Compound, Case, Theory, Remark, Result
solution-phase reaction [Ge(OH)5]⁻ + C4H6O5 ⇌ [Ge(C4H4O5)(OH)3]⁻ + 2 H2O in water, "ligand, in any protonation state: L-malate", ωB97M-V/SMD//B3LYP-D4 with no outer waters, "not checked against measurements, and ωB97M-V/SMD's mean absolute error on binding constants is 9.3 log units", log10 of the equilibrium constant at 25 °C 11.5; standard Gibbs energy of reaction at 25 °C -65.7 kJ/mol
the aqueous equilibrium [Hf(OH)4(H2O)2] + C6H9NO6 ⇌ [Hf(C6H6NO6)(OH)(H2O)3] + 2 H2O, "ligand, in any protonation state: nitrilotriacetate", PBE0-D3(BJ)/SMD//B3LYP-D4 with 12 explicit outer waters, "not checked against measurements, and ωB97M-V/SMD's mean absolute error on binding constants is 2.5 log units; a structure keeps a stray imaginary mode", log10 of the equilibrium constant at 25 °C 15.6
aqueous equilibrium [HfF3(OH)(H2O)2] + HF + H2O ⇌ [HfF4(H2O)4], -, PBE0-D3(BJ)/SMD//B3LYP-D4 with 12 explicit outer waters, "not checked against measurements, and ωB97M-V/SMD's mean absolute error on binding constants is 2.5 log units", log10 of the equilibrium constant at 25 °C 0.5
the aqueous equilibrium [Ru(OH)4(H2O)2] + C2H2O4 ⇌ [RuO(C2O4)(H2O)3] + 2 H2O, "ligand, in any protonation state: oxalate", PBE0-D3(BJ)/SMD//B3LYP-D4 with 12 explicit outer waters, "not checked against measurements, and ωB97M-V/SMD's mean absolute error on binding constants is 2.5 log units", log10 of the equilibrium constant at 25 °C 9.0
ligand exchange [Hf(OH)4(H2O)2] + C7H5NO4 → [Hf(C7H3NO4)(OH)2(H2O)2] + 2 H2O in water, "ligand, in any protonation state: dipicolinate", ωB97M-V/C-PCM//B3LYP-D4 with no outer waters, "not checked against measurements, and ωB97M-V/SMD's mean absolute error on binding constants is 9.3 log units", log10 of the equilibrium constant at 25 °C 19.2
solution-phase reaction [As(C2H4NO2)(OH)5]⁻ + C2H5NO2 ⇌ [AsO(C2H4NO2)2(OH)2]⁻ + 2 H2O in water, "ligand, in any protonation state: glycinate", PBE0-D3(BJ)/SMD//B3LYP-D4 with no outer waters, "not checked against measurements, and ωB97M-V/SMD's mean absolute error on binding constants is 9.3 log units", log10 of the equilibrium constant at 25 °C -0.2
reaction [Ge(OH)4] + C9H7NO ⇌ [Ge(C9H6NO)(OH)3] + H2O in aqueous solution, "ligand, in any protonation state: 8-hydroxyquinolinate", PBE0-D3(BJ)/SMD//B3LYP-D4 with 12 explicit outer waters, "not checked against measurements, and ωB97M-V/SMD's mean absolute error on binding constants is 2.5 log units", log10 of the equilibrium constant at 25 °C 4.9
aqueous equilibrium [Ge(HPO4)(OH)3]⁻ + H3PO4 ⇌ [Ge(H2PO4)2(OH)3]⁻, "ligand, in any protonation state: phosphate", r2SCAN-D4/SMD//B3LYP-D4 with no outer waters, "not checked against measurements, and ωB97M-V/SMD's mean absolute error on binding constants is 9.3 log units", log10 of the equilibrium constant at 25 °C 4.3